Simulation summary

InAlWSe$_{6}$ (space group P-31c) by GGA-PBEsol -> volume 23 Å³/atom
V$_{5}$ReRu$_{4}$ (space group P4/mmm) by r²SCAN -> volume 13 Å³/atom
CoPtPdSi$_{3}$ (space group P4mm), at p = 10 GPa by GGA-PBEsol -> volume 12 Å³/atom
CaCdPH (space group P6$_{3}$mc), under biaxial strain of -1% in the (0001) plane by PET-OMat-S (machine-learned potential) -> volume 19 Å³/atom
BaMg$_{6}$Li$_{2}$Au$_{2}$ (space group Amm2) by GGA-PBEsol -> volume 23 Å³/atom
In$_{2}$C$_{3}$N$_{6}$ (space group C2/m) by r²SCAN -> volume 12 Å³/atom
zinc-blende MgSe (space group F-43m), under biaxial strain of +1.5% in the (001) plane by HSE -> volume 26 Å³/atom
C$_{14}$H$_{24}$CoN$_{2}$O$_{15}$As$_{4}$ (space group C2/c) by r2SCAN+rVV10 -> volume 10 Å³/atom
VZrCN (space group R3m), +0.5% [0001] uniaxial strain by r²SCAN -> volume 11 Å³/atom
CrNiF$_{6}$ (space group R-3), under biaxial strain of -2% in the (0001) plane by r2SCAN+rVV10 -> volume 11 Å³/atom
HfPd$_{4}$Sn$_{3}$ (space group R-3m) by GGA-PBEsol -> volume 18 Å³/atom
BaCe$_{4}$Y$_{4}$ (space group I4/mmm) by SevenNet-0 (machine-learned potential) (remark: doubtful: it relaxed to a cell whose proportions differ from the given one's by over 8%) -> volume 33 Å³/atom